r2SCAN+rVV10 predicts that the reaction Si-O + H2S → Si-SH + H-O of one molecule with one Si-O bond in BPSG (Si28B6P4O75 model, Si:B:P = 14:3:2) (lowest found in a search over such bonds) (remark: barely checked against measurements; the glass is a bond-switching model; probably about 0.2 eV too low, to judge by coupled cluster on molecules; includes a lasting rearrangement of the glass) has a ΔE‡ (relative to the separated gas molecule and glass) of 0.98 eV.
PBE0-D3(BJ) on r2SCAN+rVV10 geometries predicts that the reaction Si-C + CH3OH → Si-OCH3 + H-C of one molecule with one Si-C bond in amorphous hydrogenated silicon carbide (a-SiC:H) containing 42 at.% hydrogen (Si40C44H60 model) (lowest found in a search over such bonds) (remark: barely checked against measurements; the glass is a bond-switching model; probably about 0.2 eV too low, to judge by coupled cluster on molecules; the attacked bond doesn't fully break) has a ΔE‡ (relative to the separated gas molecule and glass) of 1.18 eV.
PBE0-D3(BJ) on r2SCAN+rVV10 geometries gives the reaction Si-C + H2S → Si-SH + H-C of one molecule with one Si-C bond in amorphous SiOCN with 11 at.% H (Si40O40N18C10H14 model) (at one 1.98 Å bond picked for a low transition state and for a low product, with the attacked Si bonded to 2 O, 1 N and 1 C, and the leaving C to 2 H and 2 Si at angles of 97°, 109° and 140° to the bond) (remark: barely checked against measurements; the glass is a bond-switching model; probably about 0.2 eV too low, to judge by coupled cluster on molecules; includes a lasting rearrangement of the glass) a ΔE‡ (relative to the separated gas molecule and glass) of 1.14 eV.
RPBE//r2SCAN+rVV10 gives the reaction O-Co(EtCp)* + H2O → O-Co(OH)* + EtCpH (co-reactant's ligand exchange; following O-H* + Co(EtCp)2 → O-Co(EtCp)* + EtCpH; the grafted Co is bonded to one O and one OH of the surface) on α-cristobalite SiO2(101) terminated by 4.9 non-geminal single silanol groups per nm² (1.63 nm² cell) (remark: r2SCAN+rVV10 missed its lab check on barriers; a spin crossing wasn't calculated) a ΔETS with reactants at infinite separation as reference of 0.52 eV and a reverse barrier height with respect to the products in their adsorbed state of 0.68 eV.